First-principles data

PBEsol + defect scattering theory run on PdAl (P213) (remark: not checked against measurements) finished: ρ0 per at.% excess Pd (dilute limit, Pd_Al antisites) = 43.7 uOhm cm, ρ0 per at.% excess Al (dilute limit, Al_Pd antisites) = 15.5 uOhm cm
RPBE + defect scattering theory run on PdSi (Pnma) (remark: not checked against measurements) finished: dilute-limit residual resistivity increase per at.% of excess Pd, off-stoichiometry accommodated by vacancies on the Si sublattice = 33.6 uOhm cm